DFT results

With r²SCAN+rVV10, we obtain for SrAgTe₂Se₄ (space group #121) a σ_abs/V for a small spherical nanoparticle in water at λ = 400–700 nm of 30 μm²/μm³ and a σ_abs/V for a small spherical nanoparticle in water at λ = 700–1350 nm of 9.0 μm²/μm³.